Relaxed structures from a DFT study of atomic Si adsorbed on Si-terminated Mo3Si(110) precovered with 4.4 Cl per nm²

They can include metastable forms and reference structures, such as a clean host or a free molecule. Learned potentials proposed many of the starting structures, and made any amorphous part.

A slab (Cl6Mo48Si25), relaxed in rev-vdW-DF2 with the first 32 atoms held:
79
Lattice="11.9807 0 0 -3.9936 11.2955 0 0 0 22.5" pbc="T T F"
Si 5.99 0 6
Si 9.984 1.412 6
Si 1.997 2.824 6
Si 5.99 4.236 6
Si -1.997 5.648 6
Si 1.997 7.06 6
Si 5.99 8.472 6
Si -1.997 9.884 6
Mo 0.499 0.706 6.865
Mo 3.494 0.706 6.865
Mo -0.499 3.53 6.865
Mo 8.486 3.53 6.865
Mo 4.493 6.354 6.865
Mo 7.488 6.354 6.865
Mo 0.499 9.178 6.865
Mo 3.494 9.178 6.865
Mo 7.987 0.706 7.729
Mo 5.99 2.118 7.729
Mo 3.994 3.53 7.729
Mo 1.997 4.942 7.729
Mo 0 6.354 7.729
Mo -1.997 7.766 7.729
Mo 7.987 9.178 7.729
Mo 5.99 10.589 7.729
Mo 1.498 2.118 8.594
Mo 10.483 2.118 8.594
Mo 6.489 4.942 8.594
Mo 9.485 4.942 8.594
Mo 2.496 7.766 8.594
Mo 5.491 7.766 8.594
Mo -1.498 10.589 8.594
Mo 1.498 10.589 8.594
Si 3.999 1.403 9.436
Si 7.988 2.826 9.439
Si -0.003 4.249 9.422
Si -0.009 8.475 9.437
Si 4 9.884 9.437
Si 0.006 0.012 9.46
Si 3.975 5.635 9.459
Si 7.998 7.058 9.451
Mo 9.442 0.623 10.345
Mo 6.565 0.782 10.321
Mo 5.449 3.454 10.313
Mo 1.448 6.279 10.332
Mo -1.455 6.449 10.339
Mo -2.546 9.105 10.337
Mo 6.522 9.24 10.296
Mo 2.52 3.609 10.36
Mo 2.022 0.713 11.11
Mo 0.008 2.155 11.112
Mo 9.975 3.544 11.083
Mo 5.99 6.35 11.103
Mo 2.008 9.177 11.088
Mo 7.977 4.94 11.169
Mo 3.998 7.76 11.162
Mo 0.017 10.581 11.153
Mo 4.462 2.032 12.04
Mo 7.529 2.279 12.12
Mo 0.416 4.791 12.077
Mo 3.572 5.085 12.15
Mo 8.402 7.617 12.15
Mo -0.411 7.949 12.104
Mo 4.432 10.396 12.116
Mo 7.525 10.665 12.096
Si 5.993 0.057 12.691
Si 10.011 1.404 12.677
Si 5.955 4.197 12.741
Si -2 5.688 12.704
Si 2.002 7.02 12.704
Si 6.03 8.492 12.733
Si -2.061 9.827 12.704
Si 2.069 2.872 12.793
Si 0.748 1.024 13.537
Cl 8.843 2.133 14.415
Cl -0.793 4.895 14.412
Cl 0.813 7.818 14.417
Cl 3.215 10.525 14.401
Cl 4.841 4.973 14.519
Cl 7.213 7.758 14.51

A slab (Cl6Mo48Si25), relaxed in rev-vdW-DF2 with the first 32 atoms held:
79
Lattice="11.9807 0 0 -3.9936 11.2955 0 0 0 22.5" pbc="T T F"
Si 5.99 0 6
Si 9.984 1.412 6
Si 1.997 2.824 6
Si 5.99 4.236 6
Si -1.997 5.648 6
Si 1.997 7.06 6
Si 5.99 8.472 6
Si -1.997 9.884 6
Mo 0.499 0.706 6.865
Mo 3.494 0.706 6.865
Mo -0.499 3.53 6.865
Mo 8.486 3.53 6.865
Mo 4.493 6.354 6.865
Mo 7.488 6.354 6.865
Mo 0.499 9.178 6.865
Mo 3.494 9.178 6.865
Mo 7.987 0.706 7.729
Mo 5.99 2.118 7.729
Mo 3.994 3.53 7.729
Mo 1.997 4.942 7.729
Mo 0 6.354 7.729
Mo -1.997 7.766 7.729
Mo 7.987 9.178 7.729
Mo 5.99 10.589 7.729
Mo 1.498 2.118 8.594
Mo 10.483 2.118 8.594
Mo 6.489 4.942 8.594
Mo 9.485 4.942 8.594
Mo 2.496 7.766 8.594
Mo 5.491 7.766 8.594
Mo -1.498 10.589 8.594
Mo 1.498 10.589 8.594
Si 4.002 1.413 9.431
Si 7.979 2.827 9.44
Si 0.001 4.25 9.433
Si 7.996 7.052 9.446
Si 0.001 8.469 9.44
Si 3.992 9.876 9.437
Si 0.01 0.006 9.453
Si 3.978 5.635 9.464
Mo 9.442 0.626 10.315
Mo 6.536 0.796 10.317
Mo 5.441 3.459 10.329
Mo 1.459 6.278 10.336
Mo -1.454 6.449 10.34
Mo -2.55 9.097 10.331
Mo 6.551 9.222 10.286
Mo 2.534 3.592 10.371
Mo 2.012 0.703 11.11
Mo -0.009 2.139 11.112
Mo 9.977 3.535 11.088
Mo 5.992 6.351 11.104
Mo 2.012 9.191 11.133
Mo 0.007 10.578 11.11
Mo 7.989 4.949 11.165
Mo 4.003 7.765 11.176
Mo 4.442 10.482 12.037
Mo 4.391 1.977 12.06
Mo 7.57 2.271 12.089
Mo 0.424 4.794 12.079
Mo -0.405 7.953 12.102
Mo 7.49 10.652 12.088
Mo 3.578 5.09 12.162
Mo 8.402 7.615 12.157
Si 6.076 0.021 12.714
Si 9.965 1.386 12.711
Si 5.988 4.185 12.717
Si -1.989 5.697 12.71
Si 1.996 7 12.723
Si 6.02 8.52 12.734
Si -2.057 9.829 12.696
Si 2.044 2.871 12.797
Si 0.753 0.986 13.537
Cl 4.883 0.883 14.425
Cl -0.795 4.897 14.418
Cl 0.834 7.855 14.43
Cl 8.806 2.128 14.471
Cl 4.826 4.886 14.495
Cl 7.205 7.713 14.493

A slab (Cl6Mo48Si25), relaxed in rev-vdW-DF2 with the first 32 atoms held:
79
Lattice="11.9807 0 0 -3.9936 11.2955 0 0 0 22.5" pbc="T T F"
Si 5.99 0 6
Si 9.984 1.412 6
Si 1.997 2.824 6
Si 5.99 4.236 6
Si -1.997 5.648 6
Si 1.997 7.06 6
Si 5.99 8.472 6
Si -1.997 9.884 6
Mo 0.499 0.706 6.865
Mo 3.494 0.706 6.865
Mo -0.499 3.53 6.865
Mo 8.486 3.53 6.865
Mo 4.493 6.354 6.865
Mo 7.488 6.354 6.865
Mo 0.499 9.178 6.865
Mo 3.494 9.178 6.865
Mo 7.987 0.706 7.729
Mo 5.99 2.118 7.729
Mo 3.994 3.53 7.729
Mo 1.997 4.942 7.729
Mo 0 6.354 7.729
Mo -1.997 7.766 7.729
Mo 7.987 9.178 7.729
Mo 5.99 10.589 7.729
Mo 1.498 2.118 8.594
Mo 10.483 2.118 8.594
Mo 6.489 4.942 8.594
Mo 9.485 4.942 8.594
Mo 2.496 7.766 8.594
Mo 5.491 7.766 8.594
Mo -1.498 10.589 8.594
Mo 1.498 10.589 8.594
Si 3.997 1.407 9.445
Si 7.983 2.817 9.438
Si 4.002 5.629 9.422
Si 7.99 7.066 9.429
Si -0.006 8.477 9.431
Si -3.989 11.293 9.449
Si 0.015 4.244 9.457
Si 3.986 9.876 9.455
Mo 9.454 0.645 10.296
Mo 6.555 0.775 10.343
Mo 5.438 3.437 10.328
Mo 2.548 3.596 10.333
Mo -1.444 6.427 10.314
Mo -2.58 9.109 10.331
Mo 6.529 9.264 10.329
Mo 1.47 6.271 10.355
Mo 1.985 0.703 11.136
Mo -0.006 2.116 11.138
Mo 9.996 3.547 11.132
Mo 7.994 4.935 11.118
Mo 6.01 6.348 11.106
Mo 3.997 7.73 11.102
Mo 1.978 9.162 11.114
Mo -0.016 10.584 11.129
Mo -0.444 7.847 12.041
Mo 4.365 1.968 12.097
Mo 7.598 2.298 12.101
Mo 3.597 5.083 12.062
Mo 8.363 7.609 12.082
Mo 4.445 10.519 12.097
Mo 7.529 10.735 12.148
Mo 0.39 4.853 12.156
Si 6.031 0.002 12.697
Si 9.962 1.374 12.736
Si 2.05 2.823 12.714
Si 5.995 4.189 12.701
Si -1.95 5.682 12.734
Si 6.027 8.533 12.693
Si -1.986 9.809 12.7
Si 1.953 6.997 12.784
Si 3.304 8.817 13.538
Cl 4.795 4.934 14.441
Cl 4.983 0.904 14.46
Cl 8.767 2.19 14.472
Cl 0.974 3.671 14.476
Cl 8.856 6.487 14.463
Cl -3.183 10.539 14.454

A slab (Cl6Mo48Si25), relaxed in rev-vdW-DF2 with the first 32 atoms held:
79
Lattice="11.9807 0 0 -3.9936 11.2955 0 0 0 22.5" pbc="T T F"
Si 5.99 0 6
Si 9.984 1.412 6
Si 1.997 2.824 6
Si 5.99 4.236 6
Si -1.997 5.648 6
Si 1.997 7.06 6
Si 5.99 8.472 6
Si -1.997 9.884 6
Mo 0.499 0.706 6.865
Mo 3.494 0.706 6.865
Mo -0.499 3.53 6.865
Mo 8.486 3.53 6.865
Mo 4.493 6.354 6.865
Mo 7.488 6.354 6.865
Mo 0.499 9.178 6.865
Mo 3.494 9.178 6.865
Mo 7.987 0.706 7.729
Mo 5.99 2.118 7.729
Mo 3.994 3.53 7.729
Mo 1.997 4.942 7.729
Mo 0 6.354 7.729
Mo -1.997 7.766 7.729
Mo 7.987 9.178 7.729
Mo 5.99 10.589 7.729
Mo 1.498 2.118 8.594
Mo 10.483 2.118 8.594
Mo 6.489 4.942 8.594
Mo 9.485 4.942 8.594
Mo 2.496 7.766 8.594
Mo 5.491 7.766 8.594
Mo -1.498 10.589 8.594
Mo 1.498 10.589 8.594
Si 4.012 1.417 9.43
Si 7.987 2.827 9.444
Si 0.002 4.243 9.432
Si 0.001 8.468 9.435
Si 3.994 9.89 9.432
Si 0.003 0.014 9.451
Si 3.987 5.631 9.463
Si 7.99 7.05 9.451
Mo 9.429 0.622 10.34
Mo 6.555 0.789 10.328
Mo 5.452 3.462 10.333
Mo 1.454 6.275 10.333
Mo -1.44 6.435 10.327
Mo -2.555 9.109 10.326
Mo 6.521 9.245 10.283
Mo 2.539 3.595 10.37
Mo 2.029 0.707 11.096
Mo 0.003 2.133 11.121
Mo 9.982 3.536 11.092
Mo 6.002 6.371 11.147
Mo 3.992 7.758 11.123
Mo 2.006 9.181 11.118
Mo 0.009 10.577 11.106
Mo 7.997 4.96 11.181
Mo 4.399 1.986 12.06
Mo 7.585 2.292 12.102
Mo 0.421 4.792 12.075
Mo 8.432 7.714 12.117
Mo -0.434 7.922 12.091
Mo 4.353 10.418 12.101
Mo 7.529 10.633 12.079
Mo 3.579 5.095 12.154
Si 6.032 0.011 12.703
Si 9.998 1.379 12.688
Si 5.984 4.177 12.731
Si -1.993 5.73 12.716
Si 2.019 7.013 12.71
Si 6.04 8.509 12.735
Si -2.039 9.849 12.71
Si 2.049 2.873 12.798
Si 0.791 0.968 13.542
Cl 4.925 0.861 14.445
Cl 8.764 2.023 14.447
Cl -0.782 4.859 14.404
Cl 0.86 7.839 14.414
Cl 4.843 4.929 14.504
Cl 4.827 9.342 14.463

A slab (Cl6Mo48Si25), relaxed in rev-vdW-DF2 with the first 32 atoms held:
79
Lattice="11.9807 0 0 -3.9936 11.2955 0 0 0 22.5" pbc="T T F"
Si 5.99 0 6
Si 9.984 1.412 6
Si 1.997 2.824 6
Si 5.99 4.236 6
Si -1.997 5.648 6
Si 1.997 7.06 6
Si 5.99 8.472 6
Si -1.997 9.884 6
Mo 0.499 0.706 6.865
Mo 3.494 0.706 6.865
Mo -0.499 3.53 6.865
Mo 8.486 3.53 6.865
Mo 4.493 6.354 6.865
Mo 7.488 6.354 6.865
Mo 0.499 9.178 6.865
Mo 3.494 9.178 6.865
Mo 7.987 0.706 7.729
Mo 5.99 2.118 7.729
Mo 3.994 3.53 7.729
Mo 1.997 4.942 7.729
Mo 0 6.354 7.729
Mo -1.997 7.766 7.729
Mo 7.987 9.178 7.729
Mo 5.99 10.589 7.729
Mo 1.498 2.118 8.594
Mo 10.483 2.118 8.594
Mo 6.489 4.942 8.594
Mo 9.485 4.942 8.594
Mo 2.496 7.766 8.594
Mo 5.491 7.766 8.594
Mo -1.498 10.589 8.594
Mo 1.498 10.589 8.594
Si 4 1.409 9.442
Si 7.975 2.824 9.444
Si 3.996 5.629 9.434
Si 7.993 7.039 9.427
Si -0.017 8.464 9.432
Si 3.978 9.88 9.448
Si 7.982 11.292 9.446
Si 0.001 4.246 9.456
Mo 9.44 0.649 10.296
Mo 6.535 0.778 10.336
Mo 5.449 3.433 10.336
Mo 2.533 3.604 10.329
Mo -2.55 9.091 10.314
Mo 6.511 9.277 10.315
Mo 1.455 6.283 10.353
Mo -1.42 6.437 10.372
Mo 1.98 0.699 11.09
Mo 9.978 3.513 11.099
Mo 6.002 6.352 11.106
Mo 3.999 7.743 11.084
Mo 1.963 9.155 11.123
Mo -0.007 2.108 11.166
Mo 7.981 4.918 11.165
Mo -0.026 10.578 11.151
Mo 8.396 7.628 12.004
Mo 4.401 1.937 12.105
Mo 0.435 4.777 12.137
Mo 3.573 5.072 12.071
Mo 4.43 10.504 12.077
Mo 7.509 10.715 12.131
Mo 7.571 2.262 12.156
Mo -0.391 8.004 12.234
Si 6.038 0.057 12.699
Si 9.951 1.375 12.727
Si 2.003 2.857 12.715
Si 5.978 4.167 12.714
Si 9.953 5.671 12.7
Si 6.046 8.517 12.694
Si -2.054 9.888 12.691
Si 1.997 6.972 12.764
Si 3.282 8.828 13.529
Cl 3.204 2.052 14.428
Cl -0.832 4.9 14.407
Cl 4.83 5.025 14.419
Cl 8.765 2.103 14.503
Cl -3.15 10.542 14.48
Cl -0.294 8.188 14.618
